Calculated properties

| Compound | Space group | Functional | Remark | Formation energy per atom [eV atom⁻¹] |
|---|---|---|---|---|
| La2Sc4As2S | Cm | HSE | doubtful: it includes the strain energy of another functional's geometry | -1.15 |
| Na4TeO5 | I4 | HSE | - | -1.51 |